Simulation summary

Q: What does r²SCAN+rVV10 give for erbium nickel iodide (Er6NiI10) in No. 2?
A: The 5d orbital population per Er atom (occupied states) is 2.0, the 3d orbital population per Ni atom (occupied states) is 8.6, the centroid of the occupied Ni 3d PDOS (E_VBM = 0) is -2.37 eV, the 5p orbital population per I atom (occupied states) is 5.3 and the centroid of the occupied I 5p PDOS (E_VBM = 0) is -3.95 eV.

Q: What does r²SCAN give for cubic FeGe?
A: The 3d orbital population per Fe atom (occupied states) is 6.9, the centre of gravity of the occupied Fe 3d states with respect to the Fermi energy is -2.62 eV, the 4s orbital population per Ge atom (occupied states) is 1.5, the centre of gravity of the occupied Ge 4s states with respect to the Fermi energy is -9.31 eV, the 4p orbital population per Ge atom (occupied states) is 2.9 and the centre of gravity of the occupied Ge 4p states with respect to the Fermi energy is -4.55 eV.

Task: estimate the r²SCAN result for Ta6Mo5Cr in Immm.
Answer: 5d orbital population per Ta atom (occupied states) 3.9, centre of gravity of the occupied Ta 5d states with respect to the Fermi energy -2.16 eV, 4d orbital population per Mo atom (occupied states) 5.4, centre of gravity of the occupied Mo 4d states with respect to the Fermi energy -2.06 eV, 3d orbital population per Cr atom (occupied states) 5.0 and centre of gravity of the occupied Cr 3d states with respect to the Fermi energy -2.02 eV

Task: estimate the r²SCAN result for lanthanum uranium oxide (La6UO12) in No. 148.
Answer: 5d orbital population per La atom (occupied states) 1.1, centroid of the occupied La 5d PDOS (E_VBM = 0) -1.77 eV, 4f orbital population per La atom (occupied states) 0.2, centroid of the occupied La 4f PDOS (E_VBM = 0) -0.82 eV, 6d orbital population per U atom (occupied states) 1.7 and centroid of the occupied U 6d PDOS (E_VBM = 0) -3.01 eV